Relaxed structures from a DFT study of a neutral N atom on Si's site in clean Si(001)-2×1, with its top two layers of Ge

They can include metastable forms and reference structures, such as a clean host or a free molecule. Learned potentials proposed many of the starting structures, and made any amorphous part.

A slab (Ge32H32NSi191, net moment 1 μB), relaxed in r2SCAN+rVV10 with the first 64 atoms held:
256
Lattice="15.3748 0 0 0 15.3748 0 0 0 32.5" pbc="T T F"
H 1.133 1.922 6
H 2.711 1.922 6
H 4.977 1.922 6
H 6.554 1.922 6
H 8.82 1.922 6
H 10.398 1.922 6
H 12.664 1.922 6
H 14.242 1.922 6
H 1.133 5.766 6
H 2.711 5.766 6
H 4.977 5.766 6
H 6.554 5.766 6
H 8.82 5.766 6
H 10.398 5.766 6
H 12.664 5.766 6
H 14.242 5.766 6
H 1.133 9.609 6
H 2.711 9.609 6
H 4.977 9.609 6
H 6.554 9.609 6
H 8.82 9.609 6
H 10.398 9.609 6
H 12.664 9.609 6
H 14.242 9.609 6
H 1.133 13.453 6
H 2.711 13.453 6
H 4.977 13.453 6
H 6.554 13.453 6
H 8.82 13.453 6
H 10.398 13.453 6
H 12.664 13.453 6
H 14.242 13.453 6
Si 0 1.922 6.968
Si 3.844 1.922 6.968
Si 7.687 1.922 6.968
Si 11.531 1.922 6.968
Si 0 5.766 6.968
Si 3.844 5.766 6.968
Si 7.687 5.766 6.968
Si 11.531 5.766 6.968
Si 0 9.609 6.968
Si 3.844 9.609 6.968
Si 7.687 9.609 6.968
Si 11.531 9.609 6.968
Si 0 13.453 6.968
Si 3.844 13.453 6.968
Si 7.687 13.453 6.968
Si 11.531 13.453 6.968
Si 0 0 8.327
Si 3.844 0 8.327
Si 7.687 0 8.327
Si 11.531 0 8.327
Si 0 3.844 8.327
Si 3.844 3.844 8.327
Si 7.687 3.844 8.327
Si 11.531 3.844 8.327
Si 0 7.687 8.327
Si 3.844 7.687 8.327
Si 7.687 7.687 8.327
Si 11.531 7.687 8.327
Si 0 11.531 8.327
Si 3.844 11.531 8.327
Si 7.687 11.531 8.327
Si 11.531 11.531 8.327
Si 1.922 0 9.694
Si 5.764 0 9.685
Si 9.609 0 9.682
Si 13.454 0 9.685
Si 1.922 3.845 9.684
Si 5.766 3.844 9.685
Si 9.609 3.844 9.68
Si 13.453 3.844 9.685
Si 1.922 7.687 9.684
Si 5.766 7.687 9.685
Si 9.609 7.687 9.68
Si 13.453 7.687 9.685
Si 1.922 11.53 9.684
Si 5.766 11.53 9.685
Si 9.609 11.531 9.68
Si 13.453 11.531 9.685
Si 5.764 1.923 11.044
Si 9.609 1.924 11.037
Si 13.454 1.923 11.044
Si 1.922 5.766 11.043
Si 5.766 5.766 11.044
Si 9.609 5.766 11.035
Si 13.453 5.766 11.044
Si 1.922 9.609 11.043
Si 5.766 9.608 11.044
Si 9.609 9.609 11.035
Si 13.453 9.609 11.044
Si 5.764 13.452 11.044
Si 9.609 13.451 11.037
Si 13.454 13.452 11.043
Si 1.922 1.93 11.051
Si 1.922 13.445 11.051
Si 3.847 1.932 12.41
Si 7.69 1.923 12.397
Si 11.529 1.923 12.396
Si 15.372 1.93 12.409
Si 0 5.766 12.403
Si 3.843 5.767 12.402
Si 7.693 5.766 12.397
Si 11.526 5.766 12.396
Si 0.001 9.608 12.403
Si 3.843 9.608 12.402
Si 7.693 9.609 12.397
Si 11.526 9.61 12.396
Si 3.846 13.443 12.409
Si 15.372 13.444 12.409
Si 7.69 13.452 12.397
Si 11.529 13.452 12.396
Si 0.005 0 13.756
Si 3.839 0 13.753
Si 7.696 0 13.752
Si 11.526 0 13.751
Si 7.691 3.845 13.755
Si 11.523 3.845 13.755
Si 3.85 3.858 13.776
Si 15.364 3.855 13.775
Si 0.004 7.687 13.762
Si 3.845 7.688 13.762
Si 7.7 7.687 13.755
Si 11.525 7.688 13.753
Si 3.85 11.517 13.776
Si 7.691 11.529 13.755
Si 11.523 11.531 13.755
Si 15.364 11.519 13.775
Si 1.924 0 15.122
Si 5.767 0 15.092
Si 9.612 0 15.122
Si 13.452 0 15.097
Si 1.918 3.846 15.127
Si 9.606 3.834 15.119
Si 5.786 3.867 15.13
Si 13.428 3.864 15.129
Si 1.925 7.687 15.126
Si 5.779 7.687 15.106
Si 9.614 7.687 15.128
Si 13.446 7.687 15.106
Si 1.918 11.529 15.127
Si 5.786 11.508 15.13
Si 9.607 11.541 15.119
Si 13.428 11.511 15.129
Si 5.765 1.922 16.445
Si 5.765 13.453 16.445
Si 1.92 1.922 16.485
Si 9.608 1.918 16.488
Si 13.445 1.922 16.451
Si 1.923 5.767 16.487
Si 5.803 5.801 16.498
Si 9.613 5.754 16.478
Si 13.419 5.798 16.495
Si 1.923 9.608 16.487
Si 5.802 9.573 16.497
Si 9.613 9.621 16.478
Si 13.419 9.577 16.494
Si 1.92 13.453 16.485
Si 9.608 13.457 16.488
Si 13.446 13.453 16.45
Si 3.863 1.923 17.819
Si 7.663 1.913 17.819
Si 11.547 1.917 17.829
Si 15.35 1.919 17.819
Si 3.87 5.764 17.824
Si 15.351 5.767 17.822
Si 3.869 9.612 17.823
Si 15.351 9.608 17.822
Si 3.863 13.452 17.819
Si 7.663 13.462 17.819
Si 11.548 13.457 17.828
Si 15.351 13.456 17.819
Si 7.734 5.795 17.887
Si 11.494 5.79 17.887
Si 7.733 9.58 17.887
Si 11.494 9.584 17.886
Si 3.86 0 19.172
Si 7.63 0 19.187
Si 11.535 -0.001 19.188
Si 15.322 0 19.178
Si 3.891 3.841 19.181
Si 7.669 3.832 19.171
Si 11.57 3.837 19.19
Si 15.351 3.841 19.171
Si 3.903 7.688 19.16
Si 15.296 7.687 19.167
Si 3.891 11.534 19.18
Si 7.669 11.543 19.17
Si 11.571 11.537 19.187
Si 15.352 11.534 19.171
Si 7.922 7.687 19.335
Si 11.294 7.688 19.316
N 9.632 7.689 20.368
Si 1.905 0.001 20.459
Si 1.931 3.844 20.46
Si 9.613 3.93 20.459
Si 1.912 7.689 20.461
Si 9.614 11.444 20.456
Si 1.931 11.531 20.461
Si 9.575 15.373 20.476
Si 5.733 0 20.608
Si 13.429 0.001 20.603
Si 5.787 3.843 20.599
Si 13.477 3.844 20.604
Si 5.83 7.687 20.583
Si 13.355 7.687 20.58
Si 5.786 11.532 20.599
Si 13.477 11.531 20.604
Si 9.578 6.069 21.509
Si 9.581 9.305 21.507
Si 1.92 1.922 21.792
Si 9.597 1.965 21.798
Si 1.919 5.767 21.792
Si 1.921 9.609 21.793
Si 9.599 13.406 21.797
Si 1.921 13.454 21.791
Si 5.751 5.778 21.95
Si 5.766 1.924 21.982
Si 13.459 1.919 21.981
Si 13.476 5.786 21.951
Si 5.752 9.597 21.95
Si 13.478 9.589 21.95
Si 5.766 13.452 21.981
Si 13.459 13.457 21.98
Ge 11.415 5.728 23.122
Ge 7.79 6.011 23.143
Ge 7.792 9.365 23.14
Ge 11.416 9.648 23.119
Ge 0.053 1.782 23.33
Ge 7.73 1.797 23.337
Ge 11.479 2.047 23.305
Ge 3.791 2.061 23.326
Ge 3.796 5.635 23.322
Ge 0.052 5.905 23.333
Ge 0.052 9.465 23.334
Ge 3.797 9.743 23.324
Ge 3.79 13.315 23.326
Ge 11.48 13.33 23.305
Ge 0.054 13.59 23.328
Ge 7.73 13.578 23.338
Ge 8.674 3.918 23.96
Ge 8.681 11.458 23.954
Ge 10.508 7.689 24.144
Ge 2.878 0.001 24.162
Ge 10.571 0.001 24.164
Ge 0.965 3.842 24.164
Ge 2.882 7.688 24.164
Ge 0.963 11.529 24.163
Ge 10.992 3.964 24.807
Ge 10.997 11.411 24.807
Ge 8.214 0 25.02
Ge 3.336 3.849 25.011
Ge 0.519 7.685 25.024
Ge 8.126 7.69 24.98
Ge 3.333 11.528 25.012
Ge 0.513 15.373 25.018

A slab (Ge32H32NSi191, net moment 1 μB), relaxed in r2SCAN+rVV10 with the first 64 atoms held:
256
Lattice="15.3748 0 0 0 15.3748 0 0 0 32.5" pbc="T T F"
H 1.133 1.922 6
H 2.711 1.922 6
H 4.977 1.922 6
H 6.554 1.922 6
H 8.82 1.922 6
H 10.398 1.922 6
H 12.664 1.922 6
H 14.242 1.922 6
H 1.133 5.766 6
H 2.711 5.766 6
H 4.977 5.766 6
H 6.554 5.766 6
H 8.82 5.766 6
H 10.398 5.766 6
H 12.664 5.766 6
H 14.242 5.766 6
H 1.133 9.609 6
H 2.711 9.609 6
H 4.977 9.609 6
H 6.554 9.609 6
H 8.82 9.609 6
H 10.398 9.609 6
H 12.664 9.609 6
H 14.242 9.609 6
H 1.133 13.453 6
H 2.711 13.453 6
H 4.977 13.453 6
H 6.554 13.453 6
H 8.82 13.453 6
H 10.398 13.453 6
H 12.664 13.453 6
H 14.242 13.453 6
Si 0 1.922 6.968
Si 3.844 1.922 6.968
Si 7.687 1.922 6.968
Si 11.531 1.922 6.968
Si 0 5.766 6.968
Si 3.844 5.766 6.968
Si 7.687 5.766 6.968
Si 11.531 5.766 6.968
Si 0 9.609 6.968
Si 3.844 9.609 6.968
Si 7.687 9.609 6.968
Si 11.531 9.609 6.968
Si 0 13.453 6.968
Si 3.844 13.453 6.968
Si 7.687 13.453 6.968
Si 11.531 13.453 6.968
Si 0 0 8.327
Si 3.844 0 8.327
Si 7.687 0 8.327
Si 11.531 0 8.327
Si 0 3.844 8.327
Si 3.844 3.844 8.327
Si 7.687 3.844 8.327
Si 11.531 3.844 8.327
Si 0 7.687 8.327
Si 3.844 7.687 8.327
Si 7.687 7.687 8.327
Si 11.531 7.687 8.327
Si 0 11.531 8.327
Si 3.844 11.531 8.327
Si 7.687 11.531 8.327
Si 11.531 11.531 8.327
Si 5.764 -0.001 9.685
Si 13.455 -0.001 9.685
Si 1.922 3.846 9.686
Si 5.765 3.844 9.686
Si 9.609 3.844 9.681
Si 13.453 3.845 9.686
Si 1.922 7.691 9.683
Si 5.765 7.689 9.685
Si 9.609 7.689 9.68
Si 13.453 7.689 9.685
Si 1.922 11.53 9.683
Si 5.765 11.531 9.685
Si 9.609 11.531 9.68
Si 13.453 11.531 9.685
Si 1.922 15.369 9.691
Si 9.609 15.373 9.682
Si 1.922 1.922 11.043
Si 5.762 1.92 11.044
Si 9.609 1.921 11.035
Si 13.457 1.921 11.044
Si 1.922 5.773 11.041
Si 5.764 5.769 11.044
Si 9.609 5.768 11.035
Si 13.454 5.769 11.044
Si 1.922 9.612 11.044
Si 5.765 9.61 11.046
Si 9.609 9.61 11.036
Si 13.453 9.61 11.046
Si 9.609 13.45 11.039
Si 5.763 13.451 11.044
Si 13.455 13.451 11.045
Si 1.922 13.44 11.053
Si 0.004 1.923 12.406
Si 3.841 1.923 12.407
Si 7.689 1.918 12.393
Si 11.529 1.919 12.393
Si 0.003 5.775 12.401
Si 3.841 5.776 12.402
Si 7.692 5.77 12.395
Si 11.526 5.77 12.395
Si 0.002 9.611 12.405
Si 3.842 9.614 12.406
Si 7.692 9.611 12.398
Si 11.525 9.611 12.398
Si 3.847 13.439 12.413
Si 15.373 13.437 12.413
Si 7.689 13.45 12.397
Si 11.53 13.451 12.397
Si 7.693 3.842 13.742
Si 11.529 3.844 13.743
Si 0.007 3.856 13.758
Si 3.84 3.856 13.758
Si -0.001 7.695 13.768
Si 3.839 7.698 13.768
Si 7.694 7.691 13.756
Si 11.518 7.691 13.757
Si 3.858 11.519 13.788
Si 7.695 11.531 13.758
Si 11.529 11.531 13.758
Si 15.366 11.516 13.787
Si 0.008 15.367 13.756
Si 3.835 15.368 13.759
Si 7.692 15.371 13.753
Si 11.523 15.372 13.753
Si 9.611 3.834 15.102
Si 1.924 3.857 15.129
Si 5.773 3.86 15.096
Si 13.449 3.859 15.097
Si 1.918 7.697 15.135
Si 5.773 7.699 15.112
Si 9.605 7.689 15.132
Si 13.438 7.695 15.111
Si 1.925 11.53 15.137
Si 5.797 11.508 15.144
Si 9.612 11.544 15.121
Si 13.428 11.501 15.144
Si 1.92 15.37 15.133
Si 5.766 15.368 15.098
Si 9.606 15.37 15.125
Si 13.453 15.364 15.094
Si 5.756 1.93 16.426
Si 13.468 1.924 16.422
Si 1.924 1.928 16.48
Si 9.61 1.922 16.475
Si 9.604 5.745 16.467
Si 1.919 5.779 16.499
Si 5.776 5.783 16.458
Si 13.435 5.781 16.461
Si 1.919 9.615 16.504
Si 5.818 9.582 16.524
Si 9.607 9.63 16.48
Si 13.398 9.574 16.525
Si 1.923 13.449 16.505
Si 13.446 13.447 16.46
Si 5.782 13.452 16.466
Si 9.613 13.454 16.5
Si 3.865 1.934 17.814
Si 7.652 1.934 17.791
Si 11.573 1.915 17.784
Si 15.358 1.929 17.814
Si 3.873 5.781 17.825
Si 7.686 5.778 17.831
Si 11.52 5.77 17.831
Si 15.34 5.774 17.826
Si 3.873 9.616 17.835
Si 15.342 9.614 17.84
Si 11.55 13.443 17.845
Si 15.346 13.446 17.837
Si 3.876 13.456 17.835
Si 7.754 9.575 17.921
Si 11.459 9.561 17.92
Si 7.681 13.453 17.855
Si 11.554 3.823 19.143
Si 3.891 0.015 19.173
Si 7.669 0.039 19.164
Si 11.603 0.021 19.162
Si 15.358 0.007 19.17
Si 7.638 3.843 19.16
Si 15.327 3.846 19.176
Si 3.868 3.856 19.173
Si 3.946 7.701 19.183
Si 15.283 7.694 19.181
Si 3.88 11.535 19.198
Si 7.667 11.535 19.239
Si 11.541 11.526 19.224
Si 15.312 11.53 19.211
Si 7.996 7.625 19.282
Si 11.22 7.613 19.292
N 9.601 7.373 20.101
Si 9.643 0.188 20.411
Si 9.601 3.954 20.42
Si 1.937 0.005 20.459
Si 1.91 3.855 20.459
Si 1.928 7.683 20.452
Si 1.912 11.539 20.471
Si 9.609 11.692 20.533
Si 5.784 0.036 20.592
Si 13.486 0.014 20.604
Si 13.427 3.85 20.585
Si 5.749 3.87 20.599
Si 5.92 7.698 20.58
Si 13.319 7.685 20.582
Si 5.762 11.543 20.644
Si 13.418 11.53 20.654
Si 9.607 6.097 21.377
Si 9.658 13.681 21.736
Si 1.917 1.929 21.783
Si 9.613 2.069 21.811
Si 1.919 5.773 21.805
Si 1.916 9.604 21.778
Si 1.927 13.462 21.804
Si 13.448 5.778 21.946
Si 5.749 1.949 21.978
Si 13.45 1.937 21.976
Si 5.763 5.807 21.96
Si 5.758 9.598 21.993
Si 13.427 9.576 22.004
Si 5.746 13.498 21.976
Si 13.455 13.482 21.998
Si 9.631 10.288 22.393
Ge 7.869 5.876 23.037
Ge 11.361 6.034 23.038
Ge 7.771 13.534 23.226
Ge 3.778 1.816 23.323
Ge 0.052 2.056 23.321
Ge 7.718 2.128 23.318
Ge 0.027 5.628 23.328
Ge 3.805 5.934 23.337
Ge 3.772 9.473 23.32
Ge 0.053 9.717 23.309
Ge 0.053 13.317 23.341
Ge 11.46 13.669 23.293
Ge 11.499 1.849 23.367
Ge 3.793 13.62 23.354
Ge 11.544 9.296 23.474
Ge 7.649 9.453 23.451
Ge 10.488 3.953 23.93
Ge 0.967 0.001 24.173
Ge 8.706 0.139 24.219
Ge 2.873 3.878 24.16
Ge 0.964 7.67 24.173
Ge 2.881 11.544 24.156
Ge 10.902 11.516 24.309
Ge 8.477 11.529 24.415
Ge 8.511 7.568 24.676
Ge 8.176 4.093 24.757
Ge 3.332 0.04 25.028
Ge 0.502 3.843 25.01
Ge 3.331 7.704 25.033
Ge 0.509 11.508 25
Ge 11.077 0.05 25.055
Ge 11.055 7.487 25.075

A slab (Ge32H32NSi191, net moment 1 μB), relaxed in r2SCAN+rVV10 with the first 64 atoms held:
256
Lattice="15.3748 0 0 0 15.3748 0 0 0 32.5" pbc="T T F"
H 1.133 1.922 6
H 2.711 1.922 6
H 4.977 1.922 6
H 6.554 1.922 6
H 8.82 1.922 6
H 10.398 1.922 6
H 12.664 1.922 6
H 14.242 1.922 6
H 1.133 5.766 6
H 2.711 5.766 6
H 4.977 5.766 6
H 6.554 5.766 6
H 8.82 5.766 6
H 10.398 5.766 6
H 12.664 5.766 6
H 14.242 5.766 6
H 1.133 9.609 6
H 2.711 9.609 6
H 4.977 9.609 6
H 6.554 9.609 6
H 8.82 9.609 6
H 10.398 9.609 6
H 12.664 9.609 6
H 14.242 9.609 6
H 1.133 13.453 6
H 2.711 13.453 6
H 4.977 13.453 6
H 6.554 13.453 6
H 8.82 13.453 6
H 10.398 13.453 6
H 12.664 13.453 6
H 14.242 13.453 6
Si 0 1.922 6.968
Si 3.844 1.922 6.968
Si 7.687 1.922 6.968
Si 11.531 1.922 6.968
Si 0 5.766 6.968
Si 3.844 5.766 6.968
Si 7.687 5.766 6.968
Si 11.531 5.766 6.968
Si 0 9.609 6.968
Si 3.844 9.609 6.968
Si 7.687 9.609 6.968
Si 11.531 9.609 6.968
Si 0 13.453 6.968
Si 3.844 13.453 6.968
Si 7.687 13.453 6.968
Si 11.531 13.453 6.968
Si 0 0 8.327
Si 3.844 0 8.327
Si 7.687 0 8.327
Si 11.531 0 8.327
Si 0 3.844 8.327
Si 3.844 3.844 8.327
Si 7.687 3.844 8.327
Si 11.531 3.844 8.327
Si 0 7.687 8.327
Si 3.844 7.687 8.327
Si 7.687 7.687 8.327
Si 11.531 7.687 8.327
Si 0 11.531 8.327
Si 3.844 11.531 8.327
Si 7.687 11.531 8.327
Si 11.531 11.531 8.327
Si 1.925 0.008 9.687
Si 5.765 0.002 9.684
Si 9.61 0.002 9.679
Si 13.449 0.008 9.691
Si 1.924 3.845 9.682
Si 5.766 3.845 9.684
Si 9.609 3.845 9.679
Si 13.451 3.846 9.687
Si 1.924 7.685 9.682
Si 5.766 7.686 9.684
Si 9.609 7.686 9.679
Si 13.451 7.686 9.687
Si 1.926 11.522 9.688
Si 5.764 11.529 9.685
Si 9.61 11.529 9.68
Si 13.449 11.525 9.691
Si 5.765 1.925 11.043
Si 9.609 1.925 11.034
Si 1.927 5.765 11.04
Si 5.768 5.765 11.044
Si 9.607 5.765 11.034
Si 13.448 5.766 11.048
Si 5.766 9.606 11.043
Si 9.61 9.606 11.035
Si 1.922 13.452 11.031
Si 5.765 13.453 11.039
Si 9.61 13.453 11.029
Si 13.452 13.454 11.04
Si 1.933 1.934 11.051
Si 13.44 1.935 11.059
Si 1.935 9.595 11.053
Si 13.442 9.598 11.057
Si 0.004 1.928 12.396
Si 3.858 1.945 12.422
Si 7.692 1.921 12.391
Si 11.505 1.946 12.423
Si 0.005 5.765 12.393
Si 3.847 5.765 12.404
Si 7.693 5.765 12.397
Si 11.517 5.766 12.403
Si 0.005 9.603 12.396
Si 3.861 9.583 12.425
Si 7.693 9.609 12.391
Si 11.508 9.589 12.42
Si 0.004 13.453 12.391
Si 3.838 13.453 12.39
Si 7.693 13.453 12.387
Si 11.525 13.454 12.391
Si 0.004 0.002 13.745
Si 3.833 0.002 13.747
Si 11.517 0.004 13.748
Si 7.698 3.839 13.75
Si 7.694 7.69 13.749
Si 0.009 11.529 13.746
Si 3.839 11.528 13.746
Si 7.699 11.532 13.743
Si 11.523 11.53 13.747
Si 7.693 15.373 13.742
Si 0.009 3.849 13.754
Si 3.875 3.877 13.798
Si 11.488 3.878 13.799
Si 0.005 7.681 13.753
Si 3.874 7.65 13.803
Si 11.487 7.657 13.794
Si 1.917 0.002 15.117
Si 9.602 0.001 15.117
Si 13.448 0.004 15.083
Si 1.931 3.849 15.123
Si 13.447 3.85 15.092
Si 1.925 7.683 15.123
Si 13.443 7.683 15.091
Si 1.925 11.529 15.116
Si 5.77 11.53 15.079
Si 9.611 11.533 15.117
Si 13.454 11.53 15.084
Si 5.764 15.373 15.08
Si 5.828 3.887 15.158
Si 9.552 3.891 15.192
Si 5.828 7.633 15.165
Si 9.55 7.647 15.186
Si 5.772 1.92 16.426
Si 13.449 1.925 16.434
Si 13.403 5.767 16.438
Si 5.771 9.607 16.425
Si 13.449 9.608 16.434
Si 5.764 13.451 16.424
Si 13.451 13.454 16.427
Si 1.922 1.923 16.48
Si 9.604 1.924 16.478
Si 1.963 5.767 16.481
Si 1.922 9.608 16.479
Si 9.604 9.609 16.476
Si 1.919 13.453 16.475
Si 9.608 13.455 16.478
Si 6.03 5.753 16.623
Si 9.35 5.774 16.653
Si 3.872 1.924 17.805
Si 11.551 1.926 17.814
Si 15.348 1.927 17.812
Si 7.663 2.021 17.799
Si 3.96 5.764 17.806
N 7.658 5.763 17.78
Si 11.459 5.771 17.812
Si 15.346 5.766 17.803
Si 7.661 9.514 17.796
Si 3.872 9.599 17.804
Si 11.551 9.602 17.812
Si 15.348 9.612 17.811
Si 7.658 13.45 17.799
Si 3.866 13.454 17.802
Si 11.557 13.458 17.807
Si 15.348 13.452 17.806
Si 7.673 7.411 18.939
Si 7.635 4.119 18.953
Si 7.664 0.041 19.138
Si 3.867 11.527 19.149
Si 7.632 11.487 19.143
Si 3.895 0.001 19.16
Si 11.584 0.002 19.17
Si 15.349 -0.001 19.158
Si 3.863 3.852 19.153
Si 11.553 3.855 19.161
Si 15.32 3.852 19.165
Si 3.891 7.676 19.161
Si 11.58 7.679 19.173
Si 15.348 7.684 19.156
Si 11.556 11.533 19.156
Si 15.321 11.534 19.168
Si 9.542 3.918 20.349
Si 9.561 7.62 20.345
Si 1.934 -0.001 20.436
Si 9.612 0.002 20.426
Si 1.905 3.85 20.437
Si 1.931 7.679 20.438
Si 1.91 11.53 20.436
Si 9.586 11.529 20.418
Si 5.793 3.909 20.495
Si 5.843 7.614 20.489
Si 5.797 0.006 20.572
Si 13.478 0 20.601
Si 13.431 3.854 20.596
Si 13.478 7.683 20.597
Si 5.749 11.52 20.571
Si 13.43 11.534 20.598
Si 9.547 1.968 21.683
Si 9.553 9.567 21.677
Si 1.911 1.925 21.759
Si 1.918 5.764 21.778
Si 9.612 5.773 21.769
Si 1.912 9.605 21.761
Si 9.603 13.448 21.765
Si 1.928 13.452 21.768
Si 5.798 1.965 21.887
Si 5.763 5.764 21.95
Si 5.802 9.558 21.882
Si 5.777 13.45 21.946
Si 13.456 1.931 21.964
Si 13.456 5.768 21.984
Si 13.447 9.608 21.967
Si 13.461 13.453 21.984
Ge 3.816 1.818 23.244
Ge 11.43 1.832 23.226
Ge 3.82 9.442 23.247
Ge 11.42 9.463 23.227
Ge 0.056 2.056 23.318
Ge 7.734 2.061 23.274
Ge 0.058 5.627 23.328
Ge 7.734 5.623 23.3
Ge 3.796 5.904 23.303
Ge 11.474 5.926 23.317
Ge 0.053 9.738 23.313
Ge 7.738 9.718 23.265
Ge 0.074 13.314 23.32
Ge 7.734 13.302 23.306
Ge 3.809 13.592 23.289
Ge 11.472 13.592 23.311
Ge 0.994 0.004 24.146
Ge 2.886 3.846 24.135
Ge 10.534 3.869 24.126
Ge 0.983 7.687 24.148
Ge 8.658 7.675 24.136
Ge 2.93 11.512 24.104
Ge 10.542 11.526 24.121
Ge 8.645 15.373 24.101
Ge 11.001 0.056 24.929
Ge 3.381 0.028 24.954
Ge 0.526 3.837 25.009
Ge 8.175 3.833 24.983
Ge 3.359 7.7 24.981
Ge 11.023 7.728 24.986
Ge 0.568 11.519 24.99
Ge 8.178 11.496 24.967
